First-principles data

Crystal; System; Functional; Remark; Energy of the transition state relative to the neutral passivated site alone and HF in the gas [eV]; Energy of the final state relative to the neutral passivated site alone and HF in the gas [eV]; Reaction energy from separated reactants to separated products [eV]
Si•(O₂Si) dangling bond near the Si(001)/SiO2 boundary in interface model 2; 0.9 Å into the amorphous SiO2 from interface 1, total charge 0, reaction: Si-H + HF → Si-F + H2; HSE06; "one path at one site in one model; not checked against measurements"; 1.42; -1.24; -1.26